First-principles data

Formula & Space group & Case & Method & Remark & Result \\
\hline
NaAg$_{2}$TlSe$_{2}$ (11$\bar{2}$0) surface & #164 & film 4.5 angstroms in thickness & PBEsol & - & VBM depth below vacuum 4.3 eV \\
Sc$_{2}$Ni$_{5}$Cu$_{5}$ & #47 & - & r²SCAN+rVV10 & - & DOS within ~0.4 eV of E$_{F}$ 0.684 states/eV per atom \\
Ti$_{7}$TaC$_{4}$ & #160 & neutral vacancy on the C sublattice (next to 6 Ti), 24-atom supercell, elemental reference states & PBEsol & - & defect formation energy 3.0 eV \\
Ba$_{2}$SrGa (110) surface & #123 & film 14.5 angstroms in thickness & MS-PBEl & - & DOS within ~0.2 eV of E$_{F}$ 0.856 states/eV per atom \\
LaAuIn$_{5}$ & #123 & Pb replacing In (12-fold site), 1/20 substitution & SG4 & - & DOS within ~0.4 eV of E$_{F}$ 0.465 states/eV per atom \\
Au5Zn4Ge & P4/mmm & (101) surface, 6.3 Å film & PBEsol & - & electron work function 4.6 eV \\
Ba$_{2}$WMoO$_{8}$ & #82 & N replacing O (next to 1 W), 1/16 substitution & HSE06 & - & a 5.654 Å; cell parameter along the c axis 12.81 Å; mean separation between the doped site and its nearest neighbour (NN) 1.858 Å; volume change per atom 0.834 % \\
ZrIr$_{2}$Si & - & (001)-oriented film, approximately 10 Å thick, indexed in the ordered unit cell, with Co on the outermost Ir sites & PBEsol & - & electron work function 4.0 eV \\
SrLa2HfO6 & R3 & neutral La vacancy (site 1 of 2), 40-atom cell, from the pure elements & HSE06 & doubtful: it includes the strain energy of another functional's geometry & defect formation energy 12.4 eV \\
ordered CdSe$_{0.8}$Te$_{0.2}$ & #82 & - & PET-OMat-S (machine-learned potential) & without LO-TO splitting & highest-frequency Γ mode without LO–TO splitting 176 cm^-1 \\
RbCrC$_{2}$O$_{6}$ & #148 & neutral vacancy on the Cr sublattice, 40 atoms per supercell & GW (G0W0@r²SCAN) & - & calculated maximum bandgap in the neighbourhood of the Fermi energy 2.025 eV \\
Ba2CuP2O8 & C2/m & (001) surface, 13.2 Å film & HSE06 & not the ground state & VBM depth below vacuum 6.7 eV \\
SrPd2Sb2 & P4/nmm & (100) surface, 11.6 Å film & MS-B86bl & doubtful: it includes the strain energy of another functional's geometry & surface energy σ 0.7 J m-2 \\
TiSiSb (100) surface & #129 & film 7.2 angstroms in thickness & HSE06 & doubtful: it includes the strain energy of another functional's geometry & surface energy σ 1.5 J m-2 \\
palmierite-type Ba$_{3}$Nb$_{2}$O$_{8}$ & - & As replacing O (2-fold site), 1/16 substitution & PBEsol & - & M$_{tot}$ per cell 1 μB; largest on-site spin moment 0.374 μB \\
Fe$_{11}$Co$_{2}$Pt$_{2}$Ni & #25 & - & r2SCAN & - & a 4.098 Å; unit-cell parameter b 5.831 Å; cell parameter along the c axis 8.239 Å \\
Ta2W2MoS10 & Cm & - & r²SCAN+D3(BJ) & - & a 27.16 Å; unit-cell parameter b 3.232 Å; cell parameter along the c axis 6.383 Å; theoretical density 6.891 g/cm³; mean nearest-neighbour (NN) spacing 2.418 Å; angle between the a and c axes of the conventional cell 99.60 ° \\
RuBiSb & #14 & - & SCAN+rVV10 & doubtful: it includes the strain energy of another functional's geometry & formation energy -0.1 eV/atom \\
CuO$_{2}$F$_{2}$ & #12 & - & r²SCAN+D3(BJ) & - & largest on-site spin moment 0.777 μB \\
Ba5InAl5 & P-6m2 & Ga substituting for Al (4-fold site), 1 in 15 & MACE-MPA-0 (machine-learned potential) & - & substitution energy E$_{sub}$ -0.3 eV \\
CrFe$_{5}$Ni$_{6}$ (100) surface & #12 & film 18.2 angstroms in thickness & PBEsol & doubtful & magnetic moment 1.1 μB/atom \\
Ti$_{5}$Mn$_{4}$Co & #123 & - & SevenNet-l3i5 (machine-learned potential) & without LO-TO splitting & highest-frequency Γ mode without LO–TO splitting 368 cm^-1 \\
Ag$_{2}$HgO$_{4}$ & #88 & neutral vacancy on the O sublattice, 28 atoms per supercell & mTASK & - & calculated maximum bandgap in the neighbourhood of the Fermi energy 0.213 eV; calculated highest occupied to lowest unoccupied eigenvalue gap 0.213 eV \\
cubic quadruple perovskite LaMn$_{7}$O$_{12}$ & - & neutral vacancy on the O sublattice, 40 atoms per supercell & r2SCAN & - & DOS within ~0.4 eV of E$_{F}$ 0.181 states/eV per atom; spin polarization ratio near the Fermi energy 80.77 %; M$_{tot}$ per cell 56 μB; largest on-site spin moment 3.943 μB \\